Calculated properties

Q: What does DFT-r2SCAN give for the Σ3 (110) twist grain boundary in rock-salt ZrN (remark: not checked against measurements)?
A: The work of separation is 2.92 J/m².

Q: What does HSE06 on r²SCAN geometries give for an H atom (neighbours In at 1.86 Å (which has 4 O), In at 2.34 Å (5 O); nearest O at 2.83 and 2.90 Å) at interstitial H (charge -1; as H on metal; nearest metals In at 1.9 Å, In at 2.3 Å, Ga at 3.2 Å, In at 3.2 Å and In at 3.3 Å) in low-density a-InGaZnO$_4$ (ρ = 5.53 g/cm³) (remark: such values missed their lab check, which had only other elements; a learned potential made the glass; usually not the lowest form at this charge)?
A: The quadrupole coupling C_Q of ²H is 0.049 MHz and the field-gradient asymmetry η is 0.12.